## cubic perovskite lithium barium hydride
LAK results
formation energy from the elements: -0.61 eV per atom